Si→P substitution at the NiSi2(001)/Si(001) junction interface, incorporated dose: 0.84x10^14 at/cm2 | r²SCAN (remark: an idealized interface; this method failed its lab check) | dopant segregation energy (interface minus Si bulk): -0.33 eV | E(solute at interface) − E(solute in bulk NiSi2): -0.66 eV
La in place of Ti at the interface of TiSi(101) on Si(001), 0.84×10¹⁴ per cm² | r²SCAN (remark: another sort of site lies lower; an idealized interface; this method failed its lab check) | E(solute at interface) − E(solute in bulk TiSi): -1.44 eV | electron Schottky barrier height shift, doped minus undoped: -0.09 eV
interstitial Na atom at the GaP-on-Si(001) interface, incorporated dose: 1.69x10^14 at/cm2 | HSE | dopant segregation energy (interface minus Si bulk): 0.01 eV | E(solute at interface) − E(solute in bulk GaP): -0.24 eV | dopant energy difference (GaP interior minus Si interior): 0.25 eV
interfacial Sb-site Se in the InAs/GaSb(001) heterostructure, incorporated dose: 1.33x10^14 at/cm2 | r²SCAN | E(solute at interface) − E(solute in bulk GaSb): -0.26 eV
interfacial O interstitial, Sc3Si5(11-20) on Si(001), incorporated dose: 0.56x10^14 at/cm2 | r²SCAN (remark: another sort of site lies lower; an idealized interface; this method failed its lab check) | dopant segregation energy (interface minus Si bulk): -1.41 eV | E(solute at interface) − E(solute in bulk Sc3Si5): -1.00 eV | electron Schottky barrier height shift, doped minus undoped: 0.01 eV
S_Si at the NiSi(100)/Si(111) interface, incorporated dose: 0.65x10^14 at/cm2 | r²SCAN (remark: the contact is strongly strained; the reference site may not be converged; an idealized interface; this method failed its lab check) | dopant segregation energy (interface minus Si bulk): -1.56 eV | E(solute at interface) − E(solute in bulk NiSi): -0.95 eV
Ga-for-Si substitution at the C49-TiSi2(021)//Si(110) interface, incorporated dose: 1.19x10^14 at/cm2 | HSE (remark: the contact is strongly strained; the reference site may not be converged; an idealized interface; the same calculation in r2SCAN failed its lab check) | dopant segregation energy (interface minus Si bulk): -1.21 eV | dopant energy at the interface minus that in bulk C49-TiSi2: -0.28 eV | impurity energy difference between bulk C49-TiSi2 and bulk Si, E(C49-TiSi2) − E(Si): -0.92 eV
interfacial H interstitial, Ti5Si3(10-11) on Si(001), incorporated dose: 0.56x10^14 at/cm2 | r²SCAN (remark: the contact is strongly strained; an idealized interface; this method failed its lab check) | dopant segregation energy (interface minus Si bulk): -2.39 eV | E(solute at interface) − E(solute in bulk Ti5Si3): -0.04 eV
Cl as an interstitial at the interface of Er3Si5(0001) on Si(111), 1.3×10¹⁴ per cm² | HSE (remark: another sort of site lies lower; a lone dopant may differ; an idealized interface; the same calculation in r2SCAN failed its lab check) | dopant segregation energy (interface minus Si bulk): -3.19 eV | E(solute at interface) − E(solute in bulk Er3Si5): -0.89 eV | dopant energy difference (Er3Si5 interior minus Si interior): -2.30 eV
N_Si at the NiSi(101)/Si(111) interface, incorporated dose: 1.95x10^14 at/cm2 | r²SCAN (remark: another sort of site lies lower; an idealized interface; this method failed its lab check) | dopant segregation energy (interface minus Si bulk): -2.33 eV | E(solute at interface) − E(solute in bulk NiSi): -3.96 eV | dopant energy difference (NiSi interior minus Si interior): 1.63 eV | electron Schottky barrier height shift, doped minus undoped: 0.23 eV
Be in place of Ge or Si at the interface of Si0.5Ge0.5 on Si(001), 0.84×10¹⁴ per cm² | r²SCAN (remark: the alloy is an ordered stand-in) | dopant segregation energy (interface minus Si bulk): -0.56 eV | E(solute at interface) − E(solute in bulk Si0.5Ge0.5): 0.12 eV
O as an interstitial at the interface of C54-TiSi2(111) on Si(001), 1.12×10¹⁴ per cm² | r²SCAN (remark: an idealized interface; this method failed its lab check) | dopant segregation energy (interface minus Si bulk): -0.83 eV | segregation energy from bulk C54-TiSi2: -2.47 eV | dopant transfer energy from bulk Si to bulk C54-TiSi2: 1.64 eV | electron Schottky barrier height shift, doped minus undoped: -0.03 eV